La2Cu2Ag3 (C2/m, no. 12) | DFT-r2SCAN | Cu–Cu nearest-neighbor distance 2.48 Å | NN Cu–Ag separation 2.68 Å | NN La–Cu separation 2.96 Å